PBEsol run on Fe2Ni3Cu [P4/mmm] finished: cell volume per atom = 10.8 Å³ per atom
r2SCAN run on ScPt2Zn3 [P6/mmm], neutral V_Zn, 36-atom cell finished: near-Fermi-level density of states (DOS, window half-width ≈ 0.4 eV) = 0.428 states/eV per atom
mBJ run on BaSrTiSnO6 [F-43m] finished: electron effective mass m* = 0.50 m_0
HISS run on α-boron [R-3m] finished: computed max. energy gap near EF = 2.203 eV, computed HOMO-LUMO gap = 2.203 eV [experiment: B (phase not stated): band gap 1.55 eV (298 K)]
HSE06 run on Y4CoPd(001) slab [C2/c], 7.6 Å film finished: computed E_gap = 0.00 eV
PET-OMat-S (machine-learned potential) run on LuSc3C3 [Cc] finished: cell volume per atom = 14.2 Å³ per atom
HISS run on Y4SnC2Bi(11-20) slab [P-6m2], 3.6 Å film (remark: doubtful: it includes the strain energy of another functional's geometry) finished: surface energy σ = 0.93 J m⁻²
PBEsol run on Ga6P2As3Sb(010) slab [Cm], 17.9 Å film finished: electron affinity (EA) = 3.97 eV
PBEsol run on SnSi3C [R3m] finished: near-Fermi-level density of states (DOS, window half-width ≈ 0.4 eV) = 0.178 states/eV per atom
PBEsol run on strontium zirconium selenide (SrZrSe3) [Pnma], (010) slab, 3.9 Å film finished: IP = 6.15 eV
r2SCAN run on Sc6Sn2O [Fm-3m], neutral V_Sc, 36-atom cell finished: average nearest-neighbor outward relaxation at the defect site = 0.122 Å, maximum host-atom displacement Δr_max = 0.129 Å
LDA run on Na3AlAs2 [Ibam], neutral V_Al, 48-atom cell (remark: doubtful: the moment doesn't fit the electron count, so bands are partly filled on this k-mesh) finished: computed max. energy gap near EF = 0.489 eV, computed HOMO-LUMO gap = 0.000 eV